First-principles data

| Compound | Space group | Theory | Remark | Formation energy per atom [eV atom⁻¹] |
|---|---|---|---|---|
| W₃HfS₈ | P6̄m2, no. 187 | PBE+D3(BJ) | - | -1.03 |
| Ga3AsSb2 | Imm2 | PET-MAD-S 1.6 (machine-learned potential) | - | -0.29 |
| CuIn | Pm-3m | MACE-MPA-0 (machine-learned potential) | - | 0.13 |
| CuPt-ordered GaAs₀.₅Sb₀.₅ | - | PBE+D3(BJ) | - | -0.17 |
| YIn₅N₆ | P2/m, no. 10 | LAK | doubtful: it includes the strain energy of another functional's geometry | -0.27 |
| InAlC | F4̄3m, no. 216 | DFT-PBEsol | - | 1.16 |
| Pb₄HgSnS₆ | P3̄m1, no. 164 | DFT-PBE | - | -0.43 |
| Al5InP6 | P31m | DFT (r2SCAN) | - | -0.68 |
| YGe2SbTe5 | P3m1 | MACE-MPA-0 (machine-learned potential) | doubtful: it includes the strain energy of another functional's geometry | -0.47 |
| HfTiVN₃ | P3̄m1, no. 164 | DFT (r2SCAN) | - | -1.67 |
| PbMg₂SeTe₂ | Cm, no. 8 | DFT (r2SCAN) | - | -0.88 |
| In₃PAs₂ | Imm2, no. 44 | DFT (r2SCAN) | - | -0.38 |
| ZrTiSiGe | Pmm2, no. 25 | DFT-PBE | - | -0.52 |
| Y₂AlBN₄ | Cm, no. 8 | rev-vdW-DF2 | doubtful: it includes the strain energy of another functional's geometry | -1.23 |
| Al₅GaN₆ | P31m, no. 157 | PET-MAD-S 1.6 (machine-learned potential) | - | -1.49 |
| Cu₂ScAlO₄ | C2/m, no. 12 | DFT (r2SCAN) | doubtful: it includes the strain energy of another functional's geometry | -2.42 |
| ordered InP₀.₂₅As₀.₇₅ | Pm, no. 6 | PET-OMAD-S (machine-learned potential) | - | -0.19 |
| Li2P3 | C2/m | PBE+D3(BJ) | - | -0.35 |
| InGaAsSb | R3m | DFT-PBE | - | -0.21 |
| Sc3Si2N3O4 | I-4m2 | SCAN | doubtful: it includes the strain energy of another functional's geometry | -2.39 |
| Ba₃MnTaO₇ | Aea2, no. 41 | PBE+U | - | -3.08 |
| LuSbO₄ | P2₁2₁2, no. 18 | PW91 | doubtful: it relaxed to a cell whose proportions differ from the given one's by over 8% | -2.31 |
| PdPt₃Ni₄Si₈ | Pm, no. 6 | PET-OMat-S (machine-learned potential) | - | -0.54 |
| InB5N4P2 | Cm | PBE+D3(BJ) | - | -0.19 |